Simulation summary

Within r2SCAN+rVV10, antipolar orthorhombic (Pbca) HfO2 with Ca on 3.12% of the cation sites and compensating vacancies on 1.56% of the O sites (clamped to the polar phase's (001) plane at +3% biaxial strain, in its own lowest orientation, one quasi-random Hf31CaO63 cell) (remark: not checked against measurements) is found to have a computed band gap (counting any defect levels) of 4.63 eV.
wurtzite Al₀.₇₅Sc₀.₂₅N doped with Si (12.5% of cation sites), charge-compensated by cation vacancies (4.17% of cation sites) (stress-free, Al₂₈Sc₁₂Si₆N₄₈ SQS supercell, one configuration) was studied in HSE06 on r2SCAN+rVV10 geometries (remark: this method missed its lab check), where its computed band gap (counting any defect levels) equals 3.74 eV.
NaCl-type AlN with 12.5% Zn and 12.5% Si substitution on the cation sublattice (stress-free, Al₃₆Zn₆Si₆N₄₈ SQS supercell, one configuration) was studied in HSE06 on r2SCAN+rVV10 geometries (remark: this method missed its lab check), where its computed band gap (counting any defect levels) equals 4.28 eV.
wurtzite-structure ZnO containing 4.17 at.% sodium and 4.17 at.% gallium relative to total cations (stress-free, Zn₄₄Na₂Ga₂O₄₈ SQS supercell, one configuration) was studied in r2SCAN+rVV10 (remark: the same calculation in HSE06 missed its lab check), where its computed band gap (counting any defect levels) equals 1.19 eV.
Within HSE06 on r2SCAN+rVV10 geometries, SrHfO₃ in its perovskite form ((001)-oriented film under -3% biaxial strain, space group I4/mcm) (remark: not checked against measurements) is found to have a computed band gap of 5.77 eV.
Within HSE06 on r2SCAN+rVV10 geometries, vacancy-compensated Ti-doped zinc-blende Al₀.₆₇Sc₀.₃₃N (Ti on 6.25% and vacancies on 2.08% of cation sites) (stress-free, Al₂₈Sc₁₆Ti₃N₄₈ SQS supercell, one configuration) (remark: this method missed its lab check) is found to have a computed band gap (counting any defect levels) of 2.66 eV.
Within HSE06 on r2SCAN+rVV10 geometries, wurtzite AlN with 25% Sc on the cation sublattice (zero pressure, single Al₃₆Sc₁₂N₄₈ SQS realization, lowest switching path found with all atoms free to move independently, 48 f.u.) is found to have a computed band gap (at the transition state) of 4.09 eV.
Hf₀.₅Zr₀.₅O₂:Gd (Pca2₁, 6.25% cation-site substitution, 1.56% of O sites vacant for charge balance) ((111) epitaxial film, -1% biaxial strain, alloy modeled by one Hf₁₅Zr₁₅Gd₂O₆₃ SQS) was studied in HSE06 on r2SCAN+rVV10 geometries (remark: not checked against measurements; 4f levels left out), where its computed band gap (counting any defect levels) equals 4.85 eV.
antipolar Pbca HfO₂ co-doped with 6.25% La on the cation sublattice and 3.12% F on the anion sublattice (stress-free, Hf₃₀La₂O₆₂F₂ SQS supercell, one configuration) was studied in HSE06 on r2SCAN+rVV10 geometries (remark: not checked against measurements), where its computed band gap (counting any defect levels) equals 5.85 eV.
Within DD-PBE0 on r2SCAN+rVV10 geometries, SrTiO₃ (perovskite, 4 f.u.) with Al-for-Ti substitution (×1) and interstitial H (×1) (minimum-energy configuration among those examined, symmetry P1, at zero applied stress) (remark: not checked against measurements) is found to have a computed band gap of 3.38 eV.
Ti-doped polar orthorhombic HfO₂ (Pca2₁) with Ti on 12.5% of cation sites ((001) epitaxial film, 0% biaxial strain, alloy modeled by one Hf₂₈Ti₄O₆₄ SQS) was studied in HSE06 on r2SCAN+rVV10 geometries (remark: not checked against measurements), where its computed band gap (counting any defect levels) equals 4.59 eV.
Within HSE06 on r2SCAN+rVV10 geometries, a rutile TiO₂ supercell (8 formula units) with 6 Zr substituting for Ti (single quasirandom supercell with Cm symmetry at zero stress) (remark: not checked against measurements) is found to have a computed band gap of 4.34 eV.
Within GGA-PBEsol, polar orthorhombic (Pca21) ZrO2 with La on 6.25% of the cation sites, Gd on 6.25% of the cation sites and compensating vacancies on 3.12% of the O sites (stress-free, one quasi-random Zr28La2Gd2O62 cell) (remark: not checked against measurements; the polar phase is strongly distorted; 4f levels left out) is found to have a computed band gap (counting any defect levels) of 3.62 eV.
Ca-Ge co-doped h-BN-like GaN (16.7% Ca, 16.7% Ge of cation sites), constrained to be planar (stress-free, Ga₃₂Ca₈Ge₈N₄₈ SQS supercell, one configuration) was studied in HSE06 on r2SCAN+rVV10 geometries (remark: this method missed its lab check), where its computed band gap (counting any defect levels) equals 1.91 eV.
cation-codoped polar orthorhombic HfO₂ containing La (12.5% of cation sites) and Nb (12.5% of cation sites) (zero stress, single Hf₂₄La₄Nb₄O₆₄ SQS, homogeneous polarization switching via the tetragonal phase) was studied in HSE06 on r2SCAN+rVV10 geometries, where its computed band gap (at the transition state) equals 4.63 eV.
Within HSE06 on r2SCAN+rVV10 geometries, wurtzite AlN with 33.3% Yb on the cation sublattice (stress-free, Al₃₂Yb₁₆N₄₈ SQS supercell, one configuration) (remark: this method missed its lab check; 4f levels left out) is found to have a computed band gap (counting any defect levels) of 4.19 eV.